Simulation summary

CoMn2O6 (C2/m), at 600 K by r2SCAN+U+rVV10 → percentage ratio of third-order to harmonic forces under classical thermal sampling 18, percentage contribution of four-phonon processes to the scattering of heat-carrying phonons 8, wave-like tunneling share of κL in percent 1
LiFeCr4O8 (F-43m), at 300 K by r2SCAN+U → percentage ratio of third-order to harmonic forces under classical thermal sampling 15, percentage contribution of four-phonon processes to the scattering of heat-carrying phonons 4, wave-like tunneling share of κL in percent 1
ZnMnIn4S8 (Cm), at 600 K by r2SCAN+rVV10 → percentage ratio of third-order to harmonic forces under classical thermal sampling 28, percentage contribution of four-phonon processes to the scattering of heat-carrying phonons 17, wave-like tunneling share of κL in percent 9
SrZn2As2 (P-3m1), at 300 K by r²SCAN → percentage ratio of third-order to harmonic forces under classical thermal sampling 23, percentage contribution of four-phonon processes to the scattering of heat-carrying phonons 7, wave-like tunneling share of κL in percent 2
YAgTe2O8 (I-4), at 300 K by r²SCAN → percentage ratio of third-order to harmonic forces under classical thermal sampling 16, percentage contribution of four-phonon processes to the scattering of heat-carrying phonons 5, wave-like tunneling share of κL in percent 17
BaMg5As4 (P-3m1), at 300 K by r²SCAN → percentage ratio of third-order to harmonic forces under classical thermal sampling 20, percentage contribution of four-phonon processes to the scattering of heat-carrying phonons 18, wave-like tunneling share of κL in percent 14
NiTeO4 (Imma), at 600 K by r2SCAN+U → percentage ratio of third-order to harmonic forces under classical thermal sampling 19, percentage contribution of four-phonon processes to the scattering of heat-carrying phonons 7, wave-like tunneling share of κL in percent 6
palladium disulfide (C2/m), at 600 K by r2SCAN+rVV10 → percentage ratio of third-order to harmonic forces under classical thermal sampling 26, percentage contribution of four-phonon processes to the scattering of heat-carrying phonons 20, wave-like tunneling share of κL in percent 2
YBi2InO6 (P2_1/c), at 600 K by r²SCAN → percentage ratio of third-order to harmonic forces under classical thermal sampling 23, percentage contribution of four-phonon processes to the scattering of heat-carrying phonons 23, wave-like tunneling share of κL in percent 32
Bi2MoO6 (Pca2_1), at 300 K by r²SCAN → percentage ratio of third-order to harmonic forces under classical thermal sampling 14, percentage contribution of four-phonon processes to the scattering of heat-carrying phonons 11, wave-like tunneling share of κL in percent 34
CdGe2O5 (P-1), at 300 K by r²SCAN → percentage ratio of third-order to harmonic forces under classical thermal sampling 14, percentage contribution of four-phonon processes to the scattering of heat-carrying phonons 13, wave-like tunneling share of κL in percent 13
C3A (I4/mmm), at 600 K by r²SCAN → percentage ratio of third-order to harmonic forces under classical thermal sampling 18, percentage contribution of four-phonon processes to the scattering of heat-carrying phonons 20, wave-like tunneling share of κL in percent 26
chromic oxide (R-3c), at 300 K by r2SCAN+U → percentage ratio of third-order to harmonic forces under classical thermal sampling 13, percentage contribution of four-phonon processes to the scattering of heat-carrying phonons 2, wave-like tunneling share of κL in percent 0.00
Cr(PO4)F (C2/c), at 300 K by r2SCAN+U → percentage ratio of third-order to harmonic forces under classical thermal sampling 16, percentage contribution of four-phonon processes to the scattering of heat-carrying phonons 18, wave-like tunneling share of κL in percent 5
Sr2Bi2O7 (Imma), at 300 K by r²SCAN → percentage ratio of third-order to harmonic forces under classical thermal sampling 16, percentage contribution of four-phonon processes to the scattering of heat-carrying phonons 21, wave-like tunneling share of κL in percent 24
Ni2MnTi3(PO4)6 (R3), at 600 K by r2SCAN+U → percentage ratio of third-order to harmonic forces under classical thermal sampling 18, percentage contribution of four-phonon processes to the scattering of heat-carrying phonons 25, wave-like tunneling share of κL in percent 58
alpha-zinc metaphosphate (C2/c), at 300 K by r²SCAN → percentage ratio of third-order to harmonic forces under classical thermal sampling 14, percentage contribution of four-phonon processes to the scattering of heat-carrying phonons 15, wave-like tunneling share of κL in percent 9
Ga2SiS (I-42d), at 300 K by r²SCAN → percentage ratio of third-order to harmonic forces under classical thermal sampling 17, percentage contribution of four-phonon processes to the scattering of heat-carrying phonons 9, wave-like tunneling share of κL in percent 2
Sc2OSe2 (C2/m), at 300 K by r²SCAN → percentage ratio of third-order to harmonic forces under classical thermal sampling 17, percentage contribution of four-phonon processes to the scattering of heat-carrying phonons 8, wave-like tunneling share of κL in percent 3
gamma-dinickel orthosilicate, at 300 K by r2SCAN+U → percentage ratio of third-order to harmonic forces under classical thermal sampling 14, percentage contribution of four-phonon processes to the scattering of heat-carrying phonons 3, wave-like tunneling share of κL in percent 2
CdI2-type hafnium(IV) telluride, at 600 K by r2SCAN+rVV10 → percentage ratio of third-order to harmonic forces under classical thermal sampling 26, percentage contribution of four-phonon processes to the scattering of heat-carrying phonons 10, wave-like tunneling share of κL in percent 2
ordered In0.125Ga0.875As (F-43m), at 600 K by r²SCAN → percentage ratio of third-order to harmonic forces under classical thermal sampling 23, percentage contribution of four-phonon processes to the scattering of heat-carrying phonons 17
CePtBi (F-43m), at 300 K by r2SCAN+rVV10 → percentage ratio of third-order to harmonic forces under classical thermal sampling 17, percentage contribution of four-phonon processes to the scattering of heat-carrying phonons 12, wave-like tunneling share of κL in percent 1
half-Heusler TiCoAs (F-43m), at 600 K by r²SCAN → percentage ratio of third-order to harmonic forces under classical thermal sampling 17, percentage contribution of four-phonon processes to the scattering of heat-carrying phonons 11, wave-like tunneling share of κL in percent 1
double perovskite Mn2CrSbO6, at 600 K by r2SCAN+U → percentage ratio of third-order to harmonic forces under classical thermal sampling 21, percentage contribution of four-phonon processes to the scattering of heat-carrying phonons 31, wave-like tunneling share of κL in percent 36
Sr2BiIn3O8 (R3m), at 600 K by r²SCAN → percentage ratio of third-order to harmonic forces under classical thermal sampling 26, percentage contribution of four-phonon processes to the scattering of heat-carrying phonons 10, wave-like tunneling share of κL in percent 21
Zn2Fe3CrO8 (R-3m), at 300 K by r2SCAN+U → percentage ratio of third-order to harmonic forces under classical thermal sampling 16, percentage contribution of four-phonon processes to the scattering of heat-carrying phonons 5, wave-like tunneling share of κL in percent 2
La3SbN2 (Pmmn), at 600 K by r²SCAN → percentage ratio of third-order to harmonic forces under classical thermal sampling 22, percentage contribution of four-phonon processes to the scattering of heat-carrying phonons 14, wave-like tunneling share of κL in percent 15
dimagnesium tricarbide (C2/m), at 300 K by r²SCAN → percentage ratio of third-order to harmonic forces under classical thermal sampling 16, percentage contribution of four-phonon processes to the scattering of heat-carrying phonons 9, wave-like tunneling share of κL in percent 2
GaRuF6 (R-3), at 300 K by r²SCAN → percentage ratio of third-order to harmonic forces under classical thermal sampling 18, percentage contribution of four-phonon processes to the scattering of heat-carrying phonons 7, wave-like tunneling share of κL in percent 3
BeGeAsP (Cc), at 300 K by r²SCAN → percentage ratio of third-order to harmonic forces under classical thermal sampling 14, percentage contribution of four-phonon processes to the scattering of heat-carrying phonons 5, wave-like tunneling share of κL in percent 0.00
YAgW2O8 (C2/m), at 300 K by r²SCAN → percentage ratio of third-order to harmonic forces under classical thermal sampling 14, percentage contribution of four-phonon processes to the scattering of heat-carrying phonons 16, wave-like tunneling share of κL in percent 26